DFT-r2SCAN predicts that Mo$_2$Al$_3$B$_2$ in Cmmm has a formation energy of -0.32 eV per atom. G0W0 with spin-orbit coupling predicts that SrCa$_2$GeI$_2$ in C2 has a theoretical band gap of 1.42 eV. r²SCAN+U, with HSE06's ε∞ gives NiHf(BO$_3$)$_2$ in R$\bar{3}$ a static dielectric constant of 11.0. the study of doping limits (r²SCAN+rVV10, against HSE06's band edges) gives SrCaTeSe in Pmmn a n-type doping limit below the conduction-band bottom of -1.25 eV, a p-type doping limit above the valence-band top of -0.57 eV and a higher doping limit of -0.57 eV. DFT-r2SCAN gives AgHfTe in P4/nmm a volume of 22.1 Å³ per atom. DFT-r2SCAN gives BaZnAl$_4$Si$_2$ in R3m a magnetic moment of 0.00 μB per atom. DFT-r2SCAN gives Cu$_2$Ti$_3$O$_7$ in P$\bar{1}$ a magnetic moment of 0.00 μB per atom. revTPSS predicts that Ta$_3$Re$_2$ in I4/mmm has a magnetic moment of 0.00 μB per atom. DFT-r2SCAN gives Co$_2$GaO$_6$ in P4$_2$/mnm a bulk modulus of 240 GPa. DFT-HSE06 gives CsGaTiO4 in Pna21 a theoretical least direct gap of 5.96 eV and a density of 3.89 g/cm³. r²SCAN+D4 predicts that yttrium(III) chloride (YCl$_3$) in P6$_3$/mmc has a formation energy of -2.58 eV per atom. When YCl3 (C2/m) is measured, the formation enthalpy is -1001 kJ/mol. r²SCAN+rVV10 predicts that the Tl$_4$SeCl$_2$ (111) surface in I$\bar{4}$2d has a surface energy of 0.33 J/m². DFT-r2SCAN predicts that the ordered In$_{0.5}$Ga$_{0.5}$F$_2$ (011) surface in P2$_1$/c has a surface energy of 0.35 J/m². r²SCAN+U, quasi-harmonic to first order gives BaSr11Fe8O24 in C2/m a mean linear thermal expansion at 300 K by r2SCAN+U of 11.7 10⁻⁶/K, a mean linear thermal expansion from 300 to 1000 K by r2SCAN+U of 13.0 10⁻⁶/K, a mean Grüneisen parameter at 300 K by r2SCAN+U of 1.66 and a thermal pressure coefficient at 300 K by r2SCAN+U of 4.09 MPa/K. DFT-r2SCAN predicts that the (101) surface of Co3Rh4Ge in I4/mmm has a surface energy of 1.79 J/m². r²SCAN+U predicts that CsLiNi$_{12}$Sb$_2$O$_{18}$ in C2/m has a shear modulus of 33 GPa and a Young's modulus of 89 GPa. DFT-r2SCAN predicts that BaOs2Si2 in I4/mmm has a shear modulus of 63 GPa and a Young's modulus of 147 GPa. DFT-r2SCAN gives the (110) face of V$_2$O$_4$(SeO$_3$) in P2$_1$2$_1$2$_1$ (remark: perhaps lowered by a distortion) a surface energy of 0.14 J/m². DFT-HSE06 gives Ag7ZnMnGa7O8S8 in P1 a theoretical least direct gap of 1.78 eV. DFT-r2SCAN gives the (312) surface of LiNi5Sn3 in Cmcm (no spin) a surface energy of 0.95 J/m². r²SCAN+rVV10 predicts that In$_2$SiO$_5$ in P$\bar{1}$ has a formation energy of -2.33 eV per atom. r²SCAN+rVV10 gives monoclinic TcB3O8 in P2_1, monoclinic a formation energy of -2.09 eV per atom. DFT-r2SCAN predicts that Mn$_2$Co$_3$Al in Cmmm has a largest atomic moment of 2.95 μB, a magnetisation of 1.38 T, a size of the spin polarisation at Fermi level of 67 % and a lead of parallel spins over the best other order of 50 meV per magnetic atom. r²SCAN+rVV10 gives Pt$_4$Te$_7$ in P3m1 a volume of 27.0 Å³ per atom. r²SCAN+rVV10 gives Pd$_{43}$Se$_6$ in Cmm2 (remark: the magnetic order is undecided) a magnetic moment of 0.21 μB per atom. r²SCAN+rVV10 gives LiHg$_{10}$MoSe$_4$S$_8$ in P1 a largest atomic moment of 1.14 μB, a magnetisation of 0.00 T, a size of the spin polarisation at Fermi level of 0.00 % and a lead of parallel spins over the best other order of -9 meV per magnetic atom. r²SCAN+rVV10 gives CrNb$_4$V$_2$SiO$_{20}$ in Pm a volume of 15.9 Å³ per atom. DFT-r2SCAN gives the LaNb$_2$O$_6$ (101) surface in Pmma a surface energy of 0.99 J/m². DFT-r2SCAN predicts that the SrCaAgIO$_6$ (011) surface in P2$_1$ (remark: may be polar) has a surface energy of 0.78 J/m². B3LYP predicts that Zn$_8$Be$_8$Ge$_{16}$PN$_{31}$ in P1 has a theoretical band gap of 3.38 eV. r²SCAN+rVV10 predicts that Ga2AlGe3As3O18 in P42nm has a magnetic moment of 0.00 μB per atom. DFT-HSE06 predicts that Cs2(NH2)I in Pnna has a theoretical least direct gap of 3.43 eV, a theoretical band gap with spin-orbit coupling of 3.41 eV, a density of 3.38 g/cm³ and an energy above competing phases of 7 meV/atom.